Computed values

geikielite (MgTiO₃) (R3̄, rhombohedral), Mo_{Ti}, substituted fraction x = 1/8 | LAK | net spin moment of the cell: 2 μB | largest spin moment on one atom: 1.596 μB
K₆CdTe₄ (P6₃mc, hexagonal), Vac_{Cd}×, 44 atoms per supercell | r2SCAN | net spin moment of the cell: 2 μB | largest spin moment on one atom: 0.313 μB
α-NaVO3 (C2/c), F substituting for O (2-fold site), 1 in 24 | vdW-DF2 | net spin moment of the cell: 1 μB | largest spin moment on one atom: 0.801 μB
double perovskite MgLa₂GeO₆, Au_{Mg}, substituted fraction x = 1/7 | r2SCAN+rVV10 | net spin moment of the cell: 1 μB | largest spin moment on one atom: 0.485 μB
YFBr₂, Vac_{F}× in a sheet, 36 atoms per supercell | AM05 | net spin moment of the cell: 1 μB | largest spin moment on one atom: 0.422 μB
CoPd₂Al₃ (P4/mmm, tetragonal), Au_{Co}, substituted fraction x = 1/4 | r2SCAN+rVV10 (remark: doubtful) | net spin moment of the cell: 3.373 μB
V₂OF₄ (P1̄, triclinic), Va_{O}×, 28 atoms per supercell | PBEsol (remark: doubtful: it relaxed to a cell whose proportions differ from the given one's by over 8%) | net spin moment of the cell: 18 μB | largest spin moment on one atom: 2.158 μB
VSnS₂Se₂ (Pm, monoclinic), P_{Se} (site 1 of 4), 12.5% P substitution | HSE03 | net spin moment of the cell: 3.418 μB | largest spin moment on one atom: 1.421 μB
rock-salt PbSe (Fm3̄m, cubic), Pt_{Pb}, 3.7% Pt substitution | r2SCAN+rVV10 | net spin moment of the cell: 2 μB | largest spin moment on one atom: 0.844 μB
HfGeO₄ (I4₁/a, tetragonal), Ru_{Hf}, 12.5% Ru substitution | PBEsol | net spin moment of the cell: 2 μB
TeO3 (R-3c), In substituting for Te, 1 in 8 | r2SCAN | net spin moment of the cell: 3 μB | largest spin moment on one atom: 0.324 μB
Cu₂HfSe₃ (P2₁/m, monoclinic), Cu_{Hf}×, 24 atoms per supercell | vdW-DF-C09 (remark: doubtful) | net spin moment of the cell: 0.179 μB | largest spin moment on one atom: 0.016 μB